Within r²SCAN+rVV10, a Pd(001)/anti-anatase-type Mo2N(100) stack is found to have a spacing of 2.22 Å.
Within r²SCAN+rVV10, a Nb(110)/fluorite-type NiSi2(110) stack is found to have a spacing of 2.05 Å.
a Pb(111)/rock salt-type NbN(110) stack was studied in r²SCAN+rVV10, where its spacing equals 2.47 Å.
Within r²SCAN+rVV10, an Ir(001)/BaO-terminated cubic perovskite-type BaSnO3(001) stack (remark: the interface didn't stay intact) is found to have a spacing of 2.03 Å.
a Ni(111)/tugarinovite-type MoO2(−101) stack was studied in r²SCAN+rVV10, where its spacing equals 1.38 Å.
Within r²SCAN+rVV10, a Rh(111)/rock salt-type KCl(110) stack is found to have a spacing of 2.64 Å.
Within r²SCAN+rVV10, an Ag(111)/rock salt-type BaO(110) stack is found to have a spacing of 2.76 Å.
Within r²SCAN+rVV10, an Ag(001)/rutile-type MgF2(100) stack is found to have a spacing of 2.56 Å.
a Mo(110)/orthorhombic perovskite-type SrHfO3(001) stack was studied in r²SCAN+rVV10, where its spacing equals 1.45 Å.
Within r²SCAN+rVV10, a Ga(010)/rock salt-type HfC(110) stack is found to have a spacing of 1.64 Å.
Within r²SCAN+rVV10, a Cu(111)/rutile-type ZnF2(100) stack is found to have a spacing of 2.01 Å.
a Mo(110)/B-terminated aluminium diboride-type MgB2(0001) stack was studied in r²SCAN+rVV10, where its spacing equals 1.75 Å.
a Co(0001)/scheelite-type CaMoO4(112) stack was studied in r²SCAN+rVV10 (remark: the interface didn't stay intact), where its spacing equals 1.31 Å.
Within r²SCAN+rVV10, a Pt(111)/HfO2(111) (baddeleyite type) stack is found to have a spacing of 1.84 Å.
Within r²SCAN+rVV10, an Au(111)/rock salt-type SrO(001) stack is found to have a spacing of 2.88 Å.
V(110) on MgO(001) (rock salt structure) was studied in r²SCAN+rVV10, where its spacing equals 2.32 Å.
a Na(110)/litharge-type SnO(001) stack was studied in r²SCAN+rVV10, where its spacing equals 3.18 Å.
a Ni(111)/wurtzite-type ZnO(10−10) stack was studied in r²SCAN+rVV10, where its spacing equals 2.00 Å.
NiAl(110) on Mo2C(101) (ζ-Fe2N structure) was studied in r²SCAN+rVV10, where its spacing equals 1.90 Å.
Within r²SCAN+rVV10, a Cu(111)/rhenium trioxide-type ReO3(110) stack is found to have a spacing of 1.38 Å.
Within r²SCAN+rVV10, a Sn(100)/Ga2O3(01−12) (corundum type) stack is found to have a spacing of 2.24 Å.
Within r²SCAN+rVV10, a Mo(110)/HfO2(110) (polar orthorhombic hafnia type) stack is found to have a spacing of 1.76 Å.
Within r²SCAN+rVV10, a Cr(110)/rhombohedral oxyfluoride-type YOF(0001) stack is found to have a spacing of 1.84 Å.
Within r²SCAN+rVV10, a TiN(001)/TiO2(101) (rutile type) stack is found to have a spacing of 1.83 Å.